DFT results

ωB97M-V/SMD//B3LYP-D4 run on third transition state in the aqueous cleavage of the Si-N bond of Si(NH2)(OH)2-NH2 (a cluster model of silicon nitride) by HF with H3O⁺, 3 further explicit waters, etchant at 1 mol/L, its parts already together, associative path; at this point: Si-F forms and 3 H transfers finished: Si-N Wiberg bond order (bond to the leaving group) = 0.46, intrinsic atomic orbital charge on the central Si = 1.84 e, intrinsic atomic orbital charge on the leaving N = -0.76 e, Si-F Wiberg bond order (forming bond) = 0.17
transition-state theory on rev-vdW-DF2//r2SCAN+rVV10 run on a-SiO2 (4.1 OH/nm²), reaction Ru(PhEt)(Et-chd) → Ru(PhEt)* + Et-chd (Ru(PhEt)(Et-chd) = (1-ethyl-1,4-cyclohexadiene)(ethylbenzene)ruthenium) at a full inhibitor layer of bis(dimethylamino)dimethylsilane (bound by SiMe2(NMe2)2 + H* → SiC4H12N* + C2H7N; 2.1 per nm²), less one molecule per cell,, at a gas pressure of 10 Pa, in a 1.45 nm² simulation cell (remark: not checked against measurements; from a constrained structure, not a true saddle; one patch of a glass that a learned potential made; other bonds change too; the constraint may raise the top; the products lie above the transition state; the reference layer relaxed to a lower form; the slab has a lower form; with estimated vibrations) finished: log10 of the net rate per site in s⁻¹, ignoring competing reactions (150 °C) = -31.1, log10 of the net rate per site in s⁻¹, ignoring competing reactions (250 °C) = -25.6, log10 of the net rate per site in s⁻¹, ignoring competing reactions (350 °C) = -21.8
r2SCAN+rVV10//rev-vdW-DF2 run on AlH2(CH3) adsorbed on Al/Ir-terminated IrAl(110) (remark: the same calculation in rev-vdW-DF2 missed its lab check on binding energies; a bond is so stretched that an adsorbate may be little more than its pieces) finished: harmonic free energy of adsorption at 10 Pa (200 °C) = -3.13 eV, harmonic free energy of adsorption at 10 Pa (300 °C) = -2.89 eV, harmonic free energy of adsorption at 10 Pa (400 °C) = -2.64 eV
r2SCAN on r2SCAN+rVV10 geometries run on β-Si3N4(0001) (6.0 NH2/nm², 6.0 NH/nm²), F atom (in F2Si; bonded to Si; one of 2 alike) of reacted SiF2 (turned into F2H2NSi (with NH2 from the slab, on Si)), coverage 0.67 × 10¹⁴ cm⁻² (remark: other products may be lower) finished: Bader charge of F (ground state) = -0.86 e, Bader charge of F (with the core hole, counting its charge) = -0.03 e, adsorbate's gain of Bader electrons with the core hole (which overstates the charge transfer) = 0.46, range of the initial-state F 1s shifts over the like atoms (highest less lowest) = 0.08 eV
rev-vdW-DF2 run on loss of one F atom from adsorbed SiHF2 to the W(110) surface, leaving SiHF* and F* (remark: not checked against measurements) finished: reaction energy (each species adsorbed separately) = -0.08 eV
PBE0-D3(BJ)/SMD//B3LYP-D4 run on aqueous cleavage of the Ge-S bond of Ge(OH)3-SGeH3 (a cluster model of sulfur-passivated germanium) by HF, associative pathway, 3 additional explicit waters, etchant concentration 1 mol/L (remark: this method missed its lab check; the change with temperature is unreliable; a lower path may exist) finished: log10 of the Eyring rate per bond in s⁻¹ (80 °C, 1 mol/L of etchant) = 0.0
PW6B95-D3(BJ)//ωB97X-D3(BJ) run on intermediate of the gas-phase ligand exchange Ru(EtCp)2 + AlCl3 → Ru(EtCp)Cl + Al(EtCp)Cl2, S = 0, new bonds formed and old bonds not yet broken (remark: not checked against measurements) finished: enthalpy at 298 K relative to the separated reactants = 37.7 kJ/mol
scalar-relativistic Hartree-Fock run on neutral Ti atom interacting with a neutral Sn atom in vacuum, lowest electronic state found, head-on collision, vs. center-of-mass energy (remark: not checked against measurements) finished: distance of closest approach (at 1 eV) = 2.245 Å, distance of closest approach (at 3 eV) = 2.078 Å, distance of closest approach (at 10 eV) = 1.766 Å, distance of closest approach (at 30 eV) = 1.451 Å, distance of closest approach (at 100 eV) = 1.133 Å, distance of closest approach (at 300 eV) = 0.850 Å
ωB97M-V//ωB97X-D3(BJ) run on gas-phase dissociation GaMe(hfac)⁻ → GaMe + hfac⁻, hfac: hexafluoroacetylacetonato (remark: not checked against measurements; a ground state's spin is unsure) finished: dissociation energy at 0 K = 0.84 eV
optB88-vdW//r2SCAN+rVV10 run on hydroxylated m-ZrO2(-111) slab carrying 4.5 bridging OH per nm², reaction O-H* + RuCp2 → O-Ru(C5H5)* + CpH (RuCp2 = bis(cyclopentadienyl)ruthenium), lateral cell area: 1.33 nm² (remark: not checked against measurements) finished: reaction energy (from the separated reactants to the adsorbed products) = 0.24 eV, reaction energy (from the separated reactants to the separated products) = 1.77 eV, reaction energy (from the separated reactants to the separated products, with the surface annealed) = 0.72 eV, desorption energy of the gaseous product = 1.53 eV
HSE06 on r2SCAN geometries run on SiC [P63mc], B on C's site at the C core of the Frank partial of vacancy type, 4H polytype, Burgers vector 1/4[0001], line along ⟨11-20⟩, fault plane (0001), lowest core structure found, one defect per 12.3 Å of line (remark: the same calculation in r2SCAN missed its lab check in Si) finished: binding energy to the dislocation (positive if they attract, Fermi level at mid-gap, charge 0 at the core and -1 in the bulk) = 2.24 eV, binding energy to the dislocation (positive if they attract, charge 0) = 3.22 eV, binding energy to the dislocation (positive if they attract, charge -1) = 2.03 eV
r2SCAN+rVV10 run on polar Pca2₁ Hf0.5Zr0.5O2 containing Ni on 9.38% of cation sites together with compensating O-site vacancies on 4.69% of O sites, zero stress, single Zr15Hf14Ni3O61 SQS, single domain, axis 1 ∥ long axis, axis 3 ∥ P (fluorite reference) finished: clamped-ion piezoelectric constant e33 = 0.52 C/m², internal-strain part of the piezoelectric constant e33 = -1.56 C/m², clamped-ion elastic constant C33 = 422 GPa
r2SCAN run on Ga dangling bond (backed by three N) with added OH near the interface of Al2SiO5 on GaN(0001), 0.8 Å inside GaN from interface 1, Al2SiO5/GaN on the (0001) Ga face (remark: one site in one model; the site was built around H, so may be tight; a lower structure may be missing; the passivant also bonds to other atoms; not checked against measurements) finished: passivation reaction energy (negative if exothermic) exchanging atoms with O2 molecules and H2 molecules (Fermi level at mid-gap of GaN) = -2.83 eV, passivation reaction energy (negative if exothermic) from H2O, releasing 1/2 H2 (Fermi level at mid-gap of GaN) = -0.35 eV
LAK on r2SCAN geometries run on amorphous InGaZnO4 generated with a cooling rate of 3 K/ps, O atom (neighbours Ga at 1.85 Å (which has 3 O), Ga at 1.90 Å (5 O), Zn at 1.98 Å (5 O); 3.13 Å from the defect) at an O vacancy (charge +1; the missing O was bonded to 1 In, 1 Ga and 2 Zn; nearest metals Ga at 1.8 Å, Zn at 2.1 Å, Zn at 2.5 Å, In at 2.6 Å and Ga at 3.5 Å) (remark: a learned potential made the glass; it may ionize in a larger cell; this form is never the stable one in HSE06) finished: net s spin on the atom (in its PAW sphere) = 0.006 electrons, net p spin on the atom (in its PAW sphere) = 0.052 electrons
PBEsol ΔSCF on r2SCAN+rVV10 geometries run on TiN(111), with a full layer of O in the places of the next N, and H on one O in three, F atom (bonded to Hf) of intact adsorbed HfF4, coverage 1.08 per nm² (remark: its lab check passed, but had no case like this; an idealized termination; the hole is probably overscreened in this small cell; a charge-transfer final state, so the main line may lie higher) finished: core-level F 1s binding energy (from the Fermi level, calibrated to one measured line) = 685.28 eV
r2SCAN + Boltzmann transport run on Au3In [Pmmn], with the a axis shorter than b (remark: this method missed its lab check) finished: electron mean free path at 295 K, as ρλ over the phonon-limited resistivity (along a) = 9.07 nm, electron mean free path at 295 K, as ρλ over the phonon-limited resistivity (along b) = 7.76 nm, electron mean free path at 295 K, as ρλ over the phonon-limited resistivity (along c) = 8.58 nm, current-weighted electron mean free path at 295 K (along a) = 9.55 nm, current-weighted electron mean free path at 295 K (along b) = 8.31 nm, current-weighted electron mean free path at 295 K (along c) = 9.02 nm